First-principles data

Formula; System; Method; Theoretical band gap [eV]
phenanthrene (C14H10); at 1.5 gigapascals; HSEsol; 3.36